First-principles data

Calculations on SiTe (space group No. 36) with r²SCAN yield a mean atomic volume of 30 Å^3/atom.
With r²SCAN, we obtain for GeSiS₄ (space group No. 82) a mean atomic volume of 23 Å^3/atom.
With r²SCAN+rVV10, we obtain for Be₃Hg₁₂Se₁₅S (space group No. 1) (nonmagnetic calculation) a mean atomic volume of 26 Å^3/atom.
Calculations on Ga2AlAsTe3 (space group Pc) with r²SCAN+rVV10 yield a mean atomic volume of 28 Å^3/atom.